compound & symmetry & theory & V/N [Å3/atom] \\
\hline
Nb3Se4S2 & P3m1 & r2SCAN+rVV10 & 22 \\
InAtBr$_2$ & C2/m, No. 12 & r2SCAN+rVV10 & 35 \\